First-principles data

At the HSE03 level, a sheet of Co2AsTe2 (P63/mmc) (2 layers) shows an electronic density of states near the Fermi level (within about 0.2 eV) of 0.185 states/eV per atom.
According to PBEsol, platinum gallium silicide (PtGaSi) (No. 216) (remark: doubtful) has an electronic density of states near the Fermi level (within about 0.4 eV) of 0.383 states/eV per atom.
At the HSE06 level, a thin film exposing the (110) face of intermetallic Pd₂AuBi (about 9 Å thick, with Ag for the outermost Au) shows a work function φ of 4.49 eV.
According to HISS, Rh_La⁰ in intermetallic LaRhSn₅ (No. 123) (28-atom cell) has an electronic density of states near the Fermi level (within about 0.4 eV) of 0.339 states/eV per atom.
According to HSE06, wurtzite MnTe (P63mc) (remark: not the ground state) has a net spin moment of 2.50 μB per atom.
According to RS-DDH, lanthanum yttrium aluminum oxide (LaY₂AlO₆) (No. 31) has a theoretical widest DOS gap near the Fermi level E_F of 5.928 eV and a theoretical energy gap between occupied and unoccupied states of 5.928 eV.
At the HSE03 level, a (110) film of PbZrF6 (about 9 Å thick, with Br for the outermost F) shows a theoretical smallest direct gap of 4.530 eV.
At the r²SCAN level, Oᵢ⁰ in intermetallic Sc₃Ga (No. 221) (32-atom cell) shows a maximum displacement of a host atom from its unrelaxed position of 0.014 angstrom.